DFT results

Crystal & Symmetry & Case & Method & Result \\
\hline
ReTcC & P63mc & - & r2SCAN meta-GGA & net moment 0.0 μB per atom \\
GeS & Pm & interstitial H & r²SCAN+rVV10, against HSE06's band edges & defect's donor level, below the conduction-band bottom 0.46 eV; defect's acceptor level, above the valence-band top 0.66 eV; defect's deepest level, from the nearer band edge 0.46 eV; formation energy of interstitial H⁺ at the valence-band top 0.76 eV \\